Task: estimate the a learned potential, harmonic, on a structure that the potential relaxed and DFT didn't result for LiPdH (P42/mmc, #131) (element: Pd).
Answer: lowest Γ-point optical phonon frequency from a machine-learned potential (negative if imaginary) 88 1/cm, MLIP highest zone-center phonon frequency without the non-analytical correction 1929 1/cm, lowest vibrational wavenumber among modes that double the unit cell (machine-learned force field, negative when imaginary) -259 1/cm, wavenumber of the largest imaginary mode from a machine-learned force field (written as negative, 0 if absent) -259 1/cm and maximum phonon frequency (machine-learning potential) 2231 1/cm

Task: estimate the HSE06+D3 result for HOF (P212121, #19).
Answer: computed minimum direct band gap 6.37 eV and crystallographic density Dx 1.80 g/cm3

Experimentally, GaPO4 (trigonal, P3121) has a formation enthalpy of -2.441 eV/atom.
Task: estimate the HSE06 result for CrVO4-type GaPO4 (Cmcm).
Answer: formation energy -2.18 eV per atom

Task: estimate the r²SCAN+rVV10 result for Hf2ZrN3I3 (Pmmn, #59).
Answer: net spin moment 0.00 μ_B/atom

Q: What does HSE06 give for ZnBeTe2 (I-42d, #122)?
A: The volume is 25.4 Å3/atom.

Task: estimate the r2SCAN result for Cu3MgS8 (R-3).
Answer: ratio of the second-largest to the largest principal plasma energy 1, ⟨ε2^inter⟩ (λ = 800–2500 nm) 11.6, average C_abs/V of a small sphere in water (λ = 700–1350 nm) 25.0 μm² per μm³ and average C_abs/V of a small sphere in water (λ = 400–700 nm) 7.7 μm² per μm³

Task: estimate the r2SCAN result for BaHgSn (P63/mmc, #194).
Answer: shear modulus μ 25 GPa and E 60 GPa

Q: What does r2SCAN give for K2BaTa2O7 (I4/mmm, #139)?
A: The static k value is 40.0.

Q: What does r²SCAN+U give for Li2Ni5FeO8 (Cmmm, #65)?
A: The harmonic volumetric heat capacity at 298 K (r2SCAN+U) is 3.73 MJ/(m³·K).

Q: What does r2SCAN give for CaCuSb (P63/mmc)?
A: The net spin moment is 0.00 μ_B/atom.

Q: What does r2SCAN give for Yb7Au3 (P63mc, #186)?
A: The computed electronic band gap is 0.00 eV.

Q: What does G0W0 with spin-orbit coupling give for Ge2ON2 (Cmc21, #36)?
A: The computed electronic band gap is 5.04 eV.